First-principles data

compound & theory & remark & result \\
\hline
monoclinic Ag₂SiS₃(001) grown on rock-salt CdO(100) & r2SCAN+rVV10 & - & separation work 0.642 J m⁻²; d_min (film–substrate) 2.31 Å; interface dipole barrier 0.310 eV \\
bilayer with MgBr₂ on top of WSTe & r2SCAN+rVV10 with HSE06 band edges & - & conduction band offset (MgBr₂ relative to WSTe) 0.776 eV \\
α-Al(110) grown on orthorhombic Nb₂C(011), lattice match 2 & r2SCAN+rVV10 & - & separation work 2.97 J m⁻²; d_min (film–substrate) 2.01 Å; contact potential difference V_CPD 0.0985 eV \\
Ag(111) on top of CaZrO₃(001) & r2SCAN+rVV10 & - & separation between the metal and substrate slabs 2.21 Å \\
pyrochlore Gd₂Sn₂O₇(110) grown on cubic AlP(110) & r2SCAN+rVV10 & - & separation work 1.48 J m⁻²; d_min (film–substrate) 1.81 Å; interface dipole barrier -2.28 eV \\
P4/nmm Bi2OS2(001) on Pm-3m SrTiO3(100), fit 2 & r2SCAN+rVV10 & - & separation work 0.497 J m⁻²; d_min (film–substrate) 2.86 Å; interface dipole barrier -0.0261 eV \\
hexagonal WC(101̄0) grown on cubic AlSb(100), lattice match 2 & r2SCAN+rVV10 & - & d_min (film–substrate) 2.09 Å; interface dipole barrier 0.151 eV \\
bilayer with PbI₂ on top of PtTe₂ & r2SCAN+rVV10 with HSE06 band edges & this method failed a lab check: barrier for holes & valence band offset (PtTe₂ relative to PbI₂) 2.24 eV \\
orthorhombic MoO₃(100)/cubic CaF₂(110) & r2SCAN+rVV10 with HSE06 band edges & - & valence band offset (MoO₃ relative to CaF₂) -0.955 eV; conduction band offset (MoO₃ relative to CaF₂) -7.24 eV \\
orthorhombic Ca₂Sn(100)/cubic BAs(110) & r2SCAN+rVV10 with HSE06 band edges & - & valence band offset (Ca₂Sn relative to BAs) 0.258 eV; conduction band offset (Ca₂Sn relative to BAs) -1.12 eV \\
AlAs–Ga₀.₈₁₂₅Al₀.₁₈₇₅As heterointerface (substrate: GaAs(001)) & HSE06 with spin–orbit coupling & - & conduction band offset (Ga0.8125Al0.1875As relative to AlAs) 0.0418 eV; valence band offset (AlAs relative to Ga0.8125Al0.1875As) -0.479 eV; calculated band gap E_g of AlAs 1.97 eV; calculated band gap E_g of Ga0.8125Al0.1875As 1.53 eV \\
mullite-type Bi₂Al₄O₉(100) grown on cubic GeTe(110) & r2SCAN+rVV10 & - & separation work 0.741 J m⁻²; d_min (film–substrate) 1.84 Å; interface dipole barrier -1.37 eV \\